When the ZrC(110) (rock salt structure)–Ce(001) interface is calculated with r2SCAN+rVV10, the spacing is 2.12 Å.
When the Nb2O5(100) (B-type pentoxide structure)–Cu3Au(111) interface is calculated with r2SCAN+rVV10, the spacing is 2.13 Å.
When the HfO2(210) (polar orthorhombic hafnia structure)–Cu3Au(111) interface is calculated with r2SCAN+rVV10, the spacing is 1.99 Å.
We ran r2SCAN+rVV10 on the NaCl(001) (rock salt structure)–Zr(0001) interface and found that its spacing is 3.09 Å.
We ran r2SCAN+rVV10 on the SrHfO3(001) (orthorhombic perovskite structure)–Ag(001) interface and found that its spacing is 2.31 Å.
We ran r2SCAN+rVV10 on the TiO2(101) (rutile structure)–Sn(100) interface and found that its spacing is 2.38 Å.
We ran r2SCAN+rVV10 on Na(110) on ZrO2(101) (tetragonal zirconia structure) and found that its spacing is 1.96 Å.
When the LaScO3(100) (orthorhombic perovskite structure)–Ni(001) interface is calculated with r2SCAN+rVV10, the spacing is 1.55 Å.